Simulation summary

crystal & symmetry & case & method & remark & result \\
\hline
(110) Fe$_{2}$CoSn surface & No. 63 & - & r²SCAN & - & work function 4.57 eV \\
BiIrSe & P213 & (211) surface & r²SCAN & may be polar & surface energy 1.16 J/m² \\
Ti$_{5}$N$_{4}$ & No. 87 & - & phonons alone in PBEsol, at 300 K & - & mean free path of electrons at 300 K 3.4 nm \\
PtPbBi & No. 189 & - & r²SCAN & - & bulk modulus 85 GPa \\
LiCrSiO4 & Pnma & (010) surface & r²SCAN & - & surface energy 1.20 J/m² \\
V$_{2}$RuOs$_{2}$Te & No. 139 & - & r2SCANh & - & density 10.94 g/cm³; energy above competing phases 216 meV/atom \\
Cu(BF$_{4}$)F$_{2}$ & No. 14 & - & HSE & - & calculated band gap 2.57 eV \\
(001) TlCo$_{2}$PtO$_{6}$ surface & No. 63 & - & r²SCAN & - & surface energy 0.20 J/m² \\
GaTi$_{4}$Si$_{3}$Se$_{4}$ & No. 111 & - & r²SCAN & - & shear modulus 75 GPa; Young's modulus 183 GPa \\
YBiSc2(BO3)4 & R-3 & - & r²SCAN & - & formation energy -2.97 eV per atom \\
ScH$_{2}$Cl & No. 164 & - & r²SCAN & - & formation energy -1.24 eV per atom \\
Si$_{39}$BC$_{39}$As & No. 8 & - & r²SCAN & - & volume 10.4 Å³ per atom \\
AuPO3 & Pmma & - & r2SCAN+rVV10 & - & shear modulus 19 GPa; Young's modulus 49 GPa \\
Ba2IrCu & R3m & - & optB86b-vdW & - & density 6.51 g/cm³; energy above competing phases 4 meV/atom; states at Fermi level 0.32 per eV per atom \\
Al$_{38}$VN$_{39}$ & No. 8 & - & r²SCAN & - & shear modulus 129 GPa; Young's modulus 320 GPa \\
PtGaGe & F-43m & (331) surface & r²SCAN & - & surface energy 1.02 J/m² \\